Q: What does DD-RSH-CAM give for Mo on Zn's site in MgZnSe2 [P-4m2] (an ordered alloy)?
A: The FWHM at 300 K of the luminescence from hole capture by a centre of charge 0 is 0.38 eV.

Task: estimate the DD-RSH-CAM result for interstitial Ta in α-Al2O3 [R-3c] (remark: a lower state may be missing; the guest may have taken a host atom's site; an unsure finite-size correction; this method missed its lab check on levels).
Answer: emission FWHM at 300 K for electron capture in charge state +5 0.90 eV